Simulation summary

1. Sn1 Sr2 [Pnma]: hybrid DFT (HSE06) net magnetic moment 0.00 μB per atom
2. Mo3 Nb6 Ru1 [P2₁/m]: r2SCAN+rVV10 net magnetic moment 0.00 μB per atom
3. CuPt2S4 [P2/m]: HSEsol net magnetic moment 0.00 μB per atom
4. F1 Lu1 O3 Se1 [P1̄]: DFT (r2SCAN) net magnetic moment 0.00 μB per atom
5. O22 Si4 Sr4 Ti5 [C2/m]: r2SCANh net magnetic moment 0.00 μB per atom
6. Ba1 H1 P1 [R3m]: HSE06+D3 net magnetic moment 0.00 μB per atom
7. Ca1 Hf1 Pt1 [P4/nmm]: r2SCAN+rVV10 net magnetic moment 0.00 μB per atom
8. Ac6 Np1 O12 [R3̄]: DFT (r2SCAN) (remark: the magnetic order is undecided) net magnetic moment 0.05 μB per atom
9. CoIn3 [P42/mnm]: revTPSS net magnetic moment 0.00 μB per atom
10. Cu8 Fe2 O21 P4 [C2/m]: r2SCAN+U net magnetic moment 0.00 μB per atom
11. Ca1 O2 V1 [R3̄m]: r2SCAN+U net magnetic moment 0.00 μB per atom
12. FeBe3 [Pm-3m]: DFT (r2SCAN) net magnetic moment 0.43 μB per atom
13. AgCuZnSiSe4 [I-4]: DFT (r2SCAN) net magnetic moment 0.00 μB per atom
14. Hf1 O1 Se1 [P2₁3]: DFT (r2SCAN) net magnetic moment 0.00 μB per atom
15. NiAs-type scandium monotelluride: vdW-DF3-opt2 net magnetic moment 0.00 μB per atom
16. Li6Hg3Tl [P21/m]: DFT (r2SCAN) net magnetic moment 0.00 μB per atom